Computed values

| Crystal | Symmetry | Theory | Average interband ε_2 from 800 to 2500 nm | Average 700–1350 nm optical absorption per particle volume for a small spherical nanoparticle in water [μm² per μm³] | Average 400–700 nm optical absorption per particle volume for a small spherical nanoparticle in water [μm² per μm³] |
|---|---|---|---|---|---|
| titanium diantimonide | I4/mcm | r2SCAN | 27.8 | 2.7 | 7.7 |
| LaNi2Si | R-3m | r2SCAN | 26.1 | 5.3 | 21.0 |